Simulation summary

compound & space group & system & method & result \\
\hline
BaCo$_2$N$_2$ & I4/mcm & boron substituting for nitrogen (B$_{N}$), sublattice concentration 1/12 & DFT (PBEsol) & energy of substitution 1.73 eV \\
Mg$_3$Rh$_2$Zn$_4$(100) surface & C2/m & 12.5 Å thin film & HSE12s & calculated E$_{gap}$ 0.00 eV \\